DFT-PBEsol predicts that TiCoSi (Pnma) has an atomic volume of 13 A^3/atom.
DFT-PBEsol predicts that the (001) Ti2HfCN2 surface (Immm) (13.9 Å film) has a density of electronic states g(E) within roughly 0.2 eV on either side of the Fermi level of 0.401 states/eV per atom.
MACE-MPA-0+D3(BJ) (machine-learned potential) gives a neutral interstitial lithium atom in 1T-HfS2 (under -1% of biaxial strain in the (0001) plane, 27-atom cell, Hf-rich) a formation enthalpy of -2.1 eV.
HSEsol predicts that Cl substituting for Se in Al4SeS3 (P3m1) (1 in 4) has a calculated energy of the lowest unoccupied state relative to the highest occupied state of 0.000 eV.